First-principles data

We ran HSE06 on the (010) face of strontium disulfide (SrS₂) (C2/c) (6.7 Å thick film) and found that its surface energy is 0.7 J/m2.
When Ca₂Au₆Sb(101̄0) (P3̄m1) (11.0 Å thick film) is calculated with r²SCAN, the surface energy is 0.8 J/m2.
When the (010) surface of Sc3Hf2NbN6 (C2/m) (4.7 Å film) is calculated with PBEsol, the surface energy is 3.2 J/m2.
We ran HSE06 on the (100) surface of Rb2TiCl4Br2 (I4/mmm) (14.3 Å film) and found that its surface energy is 0.1 J/m2.